Simulation summary

When IrInS in Pmn2₁ is calculated with DFT-r2SCAN, the electron density of states mass is 0.96 m_e, the effective density of conduction states at 300 K is 2.4e+19 per cm³, the distance to the next conduction band is 0.34 eV, the hole mass is 0.90 m_e, the hole density of states mass is 1.3 m_e and the effective density of valence states at 300 K is 3.5e+19 per cm³.
When Ag₃BO₃ in R32 is calculated with DFT-r2SCAN, the interband ε2 (0.5 eV) is 1.7, the interband ε2 (0.75 eV) is 3.3, the interband ε2 (1 eV) is 3.1, the interband ε2 (1.25 eV) is 2.6, the interband ε2 (1.5 eV) is 2.8 and the interband ε2 (2 eV) is 3.7.
We ran r2SCAN+U+rVV10 shifted to the HSE06 gap on MnPaI6 in C2/m and found that its refractive index at 589 nm (along b) is 2.07, its refractive index at 589 nm (at 53° from c) is 2.14 and its refractive index at 589 nm (at 34° from a) is 2.16.
We ran r2SCAN+rVV10 on C8H3BrS3 in P21/c and found that its electron mass (at 10° from a) is 1.9 m_e, its electron mass (at 10° from the normal to the ab plane) is 5.5 m_e and its electron mass (along b) is 5.9 m_e.
We ran DFT-r2SCAN on Au₂PdMn in P4/mmm and found that its states at the Fermi level per eV per atom of its element (Mn 3d) is 0.18, its states at the Fermi level per eV per atom of its element (Pd 4d) is 0.21 and its states at the Fermi level per eV per atom of its element (Au 5d) is 0.056.
We ran DFT-r2SCAN on YCmZr2O7 in Imma and found that its hole mass (along a) is 5.1 m_e, its hole mass (along c) is 9.6 m_e and its hole mass (along b) is 16 m_e.
We ran r2SCAN+rVV10 on C7H10AgClN2O4 in P-1 and found that its mean electron effective mass is 8.70 electron masses.
When Cs3Nd2SmS6 in C2/m is calculated with r2SCAN+rVV10 (remark: 4f levels left out), the energy above hull is 2 meV/atom and the density is 4.66 g/cm³.